{"formula": "a-InGaZnO4 cooled at a rate of 3 × 10¹² K/s", "case": "O atom (bonded to 1 In and 2 Ga at 1.83 to 2.21 Å), defect-free quenched configuration #7", "xc": "LAK on r2SCAN geometries", "remark": "such values missed their lab check; a learned potential made the glass", "¹⁷O NMR quadrupolar coupling parameter C_Q [MHz]": 4.93}